First-principles data

r²SCAN run on nitrogen-on-oxygen substitutional defect in InGaZnO₄ (amorphous, low density, 5.53 g/cm³), oxygen site, nearest neighbors in the defect-free cell: Ga 1.90 Å, Zn 2.02 Å, In 2.11 Å, Zn 2.12 Å (remark: a learned potential made the glass; not checked against measurements, and a related check on crystals missed; a single hole may be bound too weakly; one site in one model) finished: effective correlation energy U = -0.22 eV
HSE run on interstitial H near the interface of nitrided SiO2 on 4H-SiC(11-20), 1.5 Å into the 4H-SiC from interface 2, bonded to 1 N at charge +1, bonded to 2 Si at charge -1 (remark: one site in one model; its depth differs with its charge; this method missed its lab check) finished: defect effective U parameter centered on charge state 0 = -0.04 eV
r²SCAN run on H_i near the SiO₂/Si(001) interface in model 2, bonded to 2 Si (charge +1) or 1 Si (charge -1), 7.3 Å into Si from interface 1 (remark: one site in one model; its depth differs with its charge; the same calculation in HSE06 missed its lab check) finished: defect effective U parameter centered on charge state 0 = -0.13 eV